When interstitial B in 4H-SiC (P63mc) (4H polytype, charge +1, no free-carrier scattering, 1e20 defects/cm³, averaged over directions) is calculated with r2SCAN + T-matrix and Boltzmann transport (remark: this method missed its lab check on dopants that give free carriers; the defect's scattering is probably a little low), the lattice thermal conductivity κ_L at 200 K is 523 W m⁻¹ K⁻¹, the lattice thermal conductivity κ_L at 400 K is 184 W m⁻¹ K⁻¹ and the lattice thermal conductivity κ_L at 600 K is 117 W m⁻¹ K⁻¹.
We ran HSE06 (partly with r2SCAN force constants) + T-matrix and Boltzmann transport on P_Al in AlN (charge state -2, off-center P, free-carrier scattering neglected, defect concentration 1×10²⁰ cm⁻³, directionally averaged) (remark: the same calculation in r2SCAN missed its lab check on dopants that give free carriers; the defect's scattering is probably a little low) and found that its lattice thermal conductivity κ_L at 200 K is 129 W m⁻¹ K⁻¹, its lattice thermal conductivity κ_L at 400 K is 81.0 W m⁻¹ K⁻¹ and its lattice thermal conductivity κ_L at 600 K is 62.0 W m⁻¹ K⁻¹.
We ran HSE06 (partly with r2SCAN force constants) + T-matrix and Boltzmann transport on a substitutional vanadium dopant in Si (charge state -1, 2 unpaired electrons, free-carrier scattering neglected, defect concentration 1 × 10²⁰ cm⁻³) (remark: the same calculation in r2SCAN missed its lab check on dopants that give free carriers; leaves out scattering by the defect's spin or reorientation; from a small supercell, whose images affect the defect strongly) and found that its lattice thermal conductivity κ_L at 200 K is 129 W m⁻¹ K⁻¹, its lattice thermal conductivity κ_L at 400 K is 67.8 W m⁻¹ K⁻¹ and its lattice thermal conductivity κ_L at 600 K is 47.3 W m⁻¹ K⁻¹.